Computed values

With r2SCAN, we obtain for neutral H at an interstitial site in GaInCa₂N₂ (P4mm) (24 atoms per supercell) (remark: doubtful) a density of states N(E) averaged over approximately EF ± 0.4 eV of 0.090 states/eV per atom.
With r2SCAN, we obtain for a (100)-oriented surface of Cu₃Ni₇ (C2/m) (slab thickness = 12.3 Å) an average nearest-neighbor distance of 2.438 angstrom, a film thickness measured between the outermost atomic centers of 11.09 angstrom and a shortest interatomic distance of 2.402 angstrom.
With PBEsol, we obtain for a neutral Cu vacancy defect in In₄CuAg (Fmmm) (24-site supercell, all Δμ = 0 relative to the elemental phases) an E_form of 0.4 eV.
Calculations on neutral antisite Se on the Al sublattice in AlInSe₂ (R3m) (28 atoms per supercell) with r2SCAN yield a calculated ε(lowest unoccupied) − ε(highest occupied) of 0.000 eV.
With r2SCAN+rVV10, we obtain for a (001)-oriented surface of FeSc₄Te (C2/c) (slab thickness = 5.1 Å) (remark: doubtful: it includes the strain energy of another functional's geometry) a γ_surf of 1.3 J/m2.
With r2SCAN, we obtain for Zr-site Hf (site 1 of 2) in Ti₂WZr₂C₅ (R3m) (on 1 of 8 sublattice sites) a density of states N(E) averaged over approximately EF ± 0.4 eV of 0.233 states/eV per atom.
Calculations on MnV₂Zr (Immm) with rev-vdW-DF2 yield a density of states N(E) averaged over approximately EF ± 0.4 eV of 1.093 states/eV per atom.
With PET-OMat-S (machine-learned potential), we obtain for Zn₂Ag₃Mg₃ (Immm) a lowest zone-center optical phonon frequency (negative if imaginary) of 21.68 cm^-1.
With HSE06, we obtain for a (100)-oriented surface of SnAu₂Ba₂ (Immm) (slab thickness = 7.1 Å) a calculated Eg of 0.0 eV.
With PBEsol, we obtain for ScAu2Zn2Ga (P-3m1) a lowest zone-center optical phonon frequency (negative if imaginary) of 55.58 cm^-1.
With WC, we obtain for a (110)-oriented surface of AgAuMg₂ (Fm-3m) (slab thickness = 9.2 Å) (remark: doubtful: it includes the strain energy of another functional's geometry) a γ_surf of 1.0 J/m2.
With LDA, we obtain for In substituting for Bi in Y6CuBi2 (P31m) (1 in 6) (remark: doubtful: a missing or small moment may come from starting with too little spin, or none) a density of states N(E) averaged over approximately EF ± 0.4 eV of 1.425 states/eV per atom, a net spin magnetic moment per cell of 0.001 Bohr magnetons and a max. atomic spin moment ms of 0.000 Bohr magnetons.
Calculations on BiInMg (F-43m) with PET-OMAD-S (machine-learned potential) yield a volume of 29 Å³ per atom.
With vdW-DF2, we obtain for neutral H at an interstitial site in InCuAg₄ (Cm) (36 atoms per supercell) a density of states N(E) averaged over approximately EF ± 0.4 eV of 0.264 states/eV per atom.
Calculations on Sn-site Mo in SnZrS₄ (Pmn2₁) (on 1 of 4 sublattice sites) with HSE06 (remark: doubtful: it includes the strain energy of another functional's geometry) yield a substitution energy of -0.1 eV.
With rSCAN, we obtain for a neutral Al interstitial in CuAlGe (F-43m) (24-atom cell) a density of states N(E) averaged over approximately EF ± 0.4 eV of 0.265 states/eV per atom.
Calculations on VTaCu₆Te₈ (P-4m2) with r2SCAN yield a calculated widest band gap in the vicinity of the Fermi level of 0.842 eV and a calculated ε(lowest unoccupied) − ε(highest occupied) of 0.842 eV.
Calculations on a (110)-oriented surface of NiV (P4/mmm) (slab thickness = 7.0 Å) with r2SCAN yield a γ_surf of 2.9 J/m2.
Calculations on a neutral O interstitial in MnZnY₂O₆ (C2/m) (40-site supercell, all Δμ = 0 relative to the elemental phases) with MS-PBEl (remark: doubtful: it includes the strain energy of another functional's geometry) yield an E_form of 3.2 eV.
Calculations on AlIn₂NiIr₂Ti₃ (Amm2) with r2SCAN+rVV10 yield a volume of 16 Å³ per atom.
Calculations on a neutral S vacancy defect in Mn₂GeS₄ (Fd-3m) (28 atoms per supercell) with LDA yield a density of states N(E) averaged over approximately EF ± 0.4 eV of 0.390 states/eV per atom and a spin polarization ratio near the Fermi energy of 37.38 %.
With LAK, we obtain for Rh₂CaGeP (I4mm) a density of states N(E) averaged over approximately EF ± 0.4 eV of 0.459 states/eV per atom.
Calculations on a (11-20)-oriented surface of Ta₃AsP₂ (P-6m2) (slab thickness = 6.6 Å) with PBEsol yield an EA of 4.6 eV.
Calculations on 211 MAX phase AlV₂C with r2SCAN+SOC yield a density of states N(E) averaged over approximately EF ± 0.4 eV of 0.537 states/eV per atom.
Calculations on the (110) surface of Ba4PoI4 (C2/m) (9.2 Å film) with PBEsol yield a γ_surf of 0.4 J/m2.
Calculations on a (001)-oriented surface of GaPtBa (P2₁3) (slab thickness = 10.2 Å) with r2SCAN+rVV10+SOC (remark: doubtful: it includes the strain energy of another functional's geometry) yield a γ_surf of 1.0 J/m2.
With BLYP, we obtain for Cu₅Ag₂Pt (Cm) a density of states N(E) averaged over approximately EF ± 0.4 eV of 0.316 states/eV per atom.
Calculations on Ga2Al2P3As (P1) with r2SCAN yield an a-axis length of 3.900 angstrom, a lattice parameter b of 6.754 angstrom and a unit cell dimension c of 13.50 angstrom.
Calculations on Sn substituting for Al in Nb4AlC2 (Cmcm) (1 in 4) with r2SCAN+SOC yield a substitution energy of 1.0 eV.
With TASK, we obtain for Ca-site Zr in In₃RhCa₂ (R-3m) (on 1 of 8 sublattice sites) a density of states N(E) averaged over approximately EF ± 0.4 eV of 0.459 states/eV per atom.
With HSE12s, we obtain for the (111) surface of Na2PdH6 (Fm-3m) (4.2 Å film) an EA of 1.7 eV.
Calculations on GaIn₄MgO₈ (R3m) with HSE06 yield a density of states N(E) averaged over approximately EF ± 0.4 eV of 0.079 states/eV per atom.